Calculated properties

crystal	symmetry	theory	modulus of rigidity [GPa]	Young's modulus E [GPa]
Mg3B4	Immm	r2SCAN	100	231
CsCl-type LaTl	Pm-3m	r²SCAN+rVV10	18	49
In4PbBi3	I4/mcm	r²SCAN+rVV10	13	35
Sc4C2SbF2	P6_3/mmc	r2SCAN	62	156
Na6Mg2Al2HfSnO12	C2	r2SCAN	83	203
CsTa25Te6Se4	P4	r²SCAN+rVV10	25	61
Nb4WC5	I4/m	r2SCAN	211	521
Ag4HgGe2S7	Cc	r²SCAN+rVV10	13	37
WPoO6	R-3	r²SCAN+U	82	176
Ag8MgAl7O16	C2/m	r2SCAN	62	165
VTe	P4/nmm	r²SCAN+rVV10	18	43
Rb7Pb4O12	P-1	r2SCAN	14	36
LaScGe	P-62m	r2SCAN	40	100
YCu2ScS4	P2/m	r2SCAN	39	100
Lu3Au3Sb4	I-43d	PBEsol	44	115
CsSi3P2	Cmc2_1	r²SCAN+rVV10	20	52
Fe6Sn23	Fm-3m	r2SCAN	24	63
Mo2TcGe3Si3	Cmme	r2SCAN	130	315
PdSbO4	I4_1md	r2SCAN	67	179
W9Ru2PtC8	P-6m2	r2SCAN	208	524
V3Cu4	I4/mmm	r2SCAN	66	173
Rb2GeW3O12	P4_332	r2SCAN	92	226
Bi6CuHf6S19Cl5	P2_1/m	r²SCAN+rVV10	18	46
Mo2Zn2C	P-3m1	r²SCAN+rVV10	85	217
Mg2PtO4	P4_122	r2SCAN	64	169
Cu2ThSe3	Cmcm	r2SCAN	26	70
InNbO3	R-3	r²SCAN+rVV10	22	55
Cs4B5C25	Amm2	r2SCAN	56	140
Ir3O6(O2)	P2_1/c	r2SCAN	84	214
ScZr3Si5Sb	Cmcm	r2SCAN	90	218
TaW2Ge	P4/nmm	PBEsol	123	313
Mn2Fe3As4	P4_2/m	r2SCAN	45	110